Simulation summary

LAK + Boltzmann transport with a constant mean free path run on RhZn₁₃ (#12), DFT structure at the r2SCAN level, a axis longest and c shortest (remark: not checked against measurements) finished: [ρ(B) − ρ(0)]/ρ(0) (orbital, B ⊥ J, mean of three axes, Bλ = 100 T nm) = 2.7 %, [ρ(B) − ρ(0)]/ρ(0) (orbital, B ⊥ J, mean of three axes, Bλ = 1000 T nm) = 52 %, longitudinal orbital magnetoresistance Δρ/ρ at Bℓ = 100 T nm, averaged over three axes = 1.3 %, longitudinal orbital magnetoresistance Δρ/ρ at Bℓ = 1000 T nm, averaged over three axes = 21 %
rev-vdW-DF2 run on the reaction Ru(Cp)* → Ru(cyclo[CCHCHCHCH])* + H* on Ru(0001) (remark: this method puts whole depositions too far uphill) finished: reaction energy with each species adsorbed separately = -0.18 eV
r²SCAN run on diamond-cubic Ge (Fd-3m), S on Ge's site, neutral (remark: rough, as its electronic state depends on the k-points) finished: S off-site displacement Δr = 0.03 Å
RPBE + dilute-defect thermodynamics with r2SCAN vibrations run on PtAl (#198), Al self-interstitial, most stable open-site configuration found, dumbbells excluded (remark: not checked against measurements) finished: log10 of the equilibrium defect site fraction (per lattice site) at 400 °C, on-stoichiometry = -31.5, log10 c_eq (per lattice site) at 400 °C, Al-rich by 0.2 at.% = -25.8, log10 c_eq (per lattice site) at 400 °C, Pt-rich by 0.2 at.% = -35.2
ωB97M-V/SMD//B3LYP-D4 with 12 explicit outer waters run on Ce(NH₃)(OH)(H₂O)₆²⁺ (aq), square antiprismatic, doublet finished: summed IAO partial charge of the outer waters = 0.28 e
r²SCAN run on S replacing Cu at the Σ5 (310) symmetric tilt boundary about [001] in the θ phase CuAl₂, replacing copper 1.2 Å from the grain-boundary plane, one solute atom for every 0.91 nm² (remark: not checked against measurements; the solute relaxes over 1 Å off that site) finished: solute segregation energy, referenced to a substitutional site in bulk CuAl₂ (negative values favour segregation) = -0.69 eV
PBE0-D3(BJ)/SMD//B3LYP-D4 with no outer waters run on the aqueous conversion of [YCl(OH)(H2O)6]⁺ (dodecahedral, singlet) to [YCl(OH)(H2O)5]⁺ (pentagonal bipyramidal, singlet), balanced by liquid water (remark: not checked against measurements) finished: standard-state Gibbs free energy change (25 °C) = 0.2 kJ/mol
ωB97X-D3(BJ) run on gaseous CuF(dmap)⁺, triplet, cation of: (1-dimethylamino-2-propoxo)fluorocopper (remark: a ground state's spin is unsure; the ion is at best metastable) finished: zero-point energy = 4.752 eV
ωB97M-V//ωB97X-D3(BJ) run on gas-phase ion-pair formation e⁻ + Hf(CH2tBu)Cl3 → Hf(CH2tBu)Cl2⁺ (rearranged) + Cl⁻ + e⁻ (remark: not checked against measurements) finished: reaction threshold energy from thermochemistry at 0 K = 7.95 eV
r2SCAN ΔSCF run on beta-silicon nitride, substitutional Nb on the Si site, charge +1, atom: Si with 4 N at 1.72 to 1.75 Å, 3.0 Å from the defect (remark: such values missed their lab check; the frozen core may make Si's shifts 10 to 20% too large) finished: Si 2p binding energy shift with respect to the pristine bulk = 0.57 eV, initial-state Si 2p binding-energy shift with respect to the pristine crystal = 0.63 eV, screening contribution to the Si 2p binding-energy shift with respect to the pristine crystal = -0.06 eV
HSE06 ΔSCF on r2SCAN+rVV10 geometries run on hydroxylated monoclinic ZrO2(-111), with 4.5 bridging OH per nm², surface Zr atom (bonded to 7 O; 1.5 Å below the adsorbate-free surface's top heavy atom) beside reacted benzotriazole (split into C6H4N3 (on Zr) and H (on O)), coverage 0.75 per nm² (remark: its lab check passed, but had no case like this; other products may be lower; less sure for a transition metal in a compound) finished: Zr 3d5/2 relative binding energy (substrate line set to zero) = -0.24 eV
HISS run on an O vacancy near the interface of amorphous Al2O3 on amorphous SiO2, 4.1 Å into the amorphous Al2O3 from interface 2, at a site bonded to 3 Al (remark: one site in one model; includes a wider rearrangement of the stack; the carrier is trapped on other atoms nearby; not converged with the cell's size; an unsure charge correction; a lower structure may be missing; the same calculation in HSE06 missed its lab check) finished: effective correlation energy U for defect charge q = +1 = -0.77 eV
r²SCAN run on non-crystalline In–Ga–Zn oxide with [In]:[Ga]:[Zn] = 4:1:1, Zn atom (bonded to 4 O; 3.37 Å from the defect) at an O vacancy holding two H (charge +2; as one H on metal and a hydroxyl; the missing O was bonded to 2 In, 1 Ga and 1 Zn; nearest metals In at 1.6 Å, Ga at 2.4 Å, In at 2.5 Å, Zn at 2.8 Å and In at 3.7 Å) (remark: not checked against measurements; a learned potential made the glass; without the cell's charged background, about 0.2 eV higher per unit of positive charge; with the core hole its sign may differ) finished: initial-state contribution to the Zn 1s binding energy shift from the average over Zn atoms in the defect-free film = 0.24 eV, initial-state contribution to the Zn 1s binding energy shift, referenced to the same atom with no defect present = -0.02 eV
ωB97M-V/SMD//B3LYP-D4 run on third transition state in the aqueous cleavage of the Ge-Ge bond of GeH(GeH3)F-GeH3 (a cluster model of germanium) by F⁻, 3 further explicit waters, etchant at 1 mol/L, associative path; at this point: H transfer finished: IAO partial charge of the central Ge = 1.11 e, intrinsic atomic orbital (IAO) charge of the departing germanium = -0.23 e
PBE0-D3(BJ)//ωB97X-D3(BJ) run on gas-phase dissociative ionization e⁻ + Te(SMe)2 → Te(SMe)⁺ + SMe + 2 e⁻ (remark: not checked against measurements; a ground state's spin is unsure) finished: reaction threshold energy from thermochemistry at 0 K = 10.28 eV
optB86b-vdW on r2SCAN geometries run on nickel monosilicide (#62), Co in an interstitial position (remark: not checked against measurements; it pushes an atom of Ni off its site) finished: impurity formation energy of Co with μ_Co = E_bulk(Co) = 0.48 eV